First-principles data

At the HSEsol level, Al3TeS2 (Cm, #8) shows a calculated least direct gap of 2.24 eV, a calculated band gap with spin-orbit coupling of 2.16 eV, a density of 2.96 g/cm³ and an energy above competing phases of 43 meV/atom.
At the HSE level, TiSn6O8 (F-43m) shows a calculated least direct gap of 2.57 eV.
According to HSE, In2CdGeN4 (I-4, #82) has a calculated least direct gap of 1.02 eV and a calculated band gap with spin-orbit coupling of 1.02 eV.
At the HSE level, RbWF6 (R-3) shows a calculated least direct gap of 2.12 eV and a calculated band gap with spin-orbit coupling of 1.95 eV.
At the HSE level, CaAg2O4 (C2/c) shows a calculated least direct gap of 2.66 eV.
According to HSE, AlCdNaS3 (Cc, #9) has a calculated least direct gap of 3.82 eV.
At the HSE level, Y2HfTe4S (Pnma) shows a calculated least direct gap of 1.25 eV and a calculated band gap with spin-orbit coupling of 1.00 eV.
According to HSE, GeSi3 (R-3m, #166) has a calculated least direct gap of 0.94 eV and a calculated band gap with spin-orbit coupling of 0.91 eV.
According to HSE, TiAlLaCaO6 (Pc, #7) has a calculated least direct gap of 4.84 eV and a calculated band gap with spin-orbit coupling of 4.78 eV.
According to HSE, CdK2GeO4 (I-42m, #121) has a calculated least direct gap of 3.86 eV.
According to HSE, W4Nb4AuBi9O36 (Pm, #6) has a calculated least direct gap of 2.54 eV.
According to HSE, KSc(CO3)2 (R-3) has a calculated least direct gap of 5.81 eV.
At the HSE level, Zr2N2Se (Immm, #71) shows a calculated least direct gap of 2.46 eV, a calculated band gap with spin-orbit coupling of 2.44 eV, a density of 5.40 g/cm³ and an energy above competing phases of 52 meV/atom.
According to HSE, CdMg3O4 (I4/mmm, #139) has a calculated least direct gap of 4.70 eV and a calculated band gap with spin-orbit coupling of 2.79 eV.
At the HSE level, In2Zn2O5 (R3m, #160) shows a calculated least direct gap of 2.47 eV, a calculated band gap with spin-orbit coupling of 2.46 eV, a density of 6.29 g/cm³ and an energy above competing phases of 86 meV/atom. When In2Zn2O5 (phase not stated) is measured, the band gap is 2.9 eV (3.6e+20 carriers per cm³).
According to HSE, CuAu-I AlInAs2 has a calculated least direct gap of 1.46 eV, a calculated band gap with spin-orbit coupling of 1.35 eV, a density of 4.75 g/cm³ and an energy above competing phases of 14 meV/atom.